Calculated properties

formula, symmetry, case, theory, remark, surface energy σ [J/m^2]
aluminum nitride, "Fm-3m, cubic", "(001) slab, 8.1 Å thick film", PBE, doubtful: it includes the strain energy of another functional's geometry, 1.2